First-principles data

r²SCAN predicts that an O atom (bonded to 4 Zn; 3.81 Å from the defect) at an O vacancy with one H 2.9 Å away (charge -1; as H on metal; the missing O was bonded to 4 Zn; the metals nearest to the vacant site are Zn at 1.5 Å, Zn at 1.6 Å, Zn at 1.8 Å, Zn at 2.3 Å and Zn at 3.2 Å) in amorphous In-Zn oxide (In:Zn = 1:2) (remark: such values missed their lab check; a learned potential made the glass; it may ionize in a larger cell; metals trap two of the electrons, and in HSE06 such forms are almost never as stable as charge +1) has a ¹⁷O C_Q of 2.36 MHz and a η (EFG) of 0.23.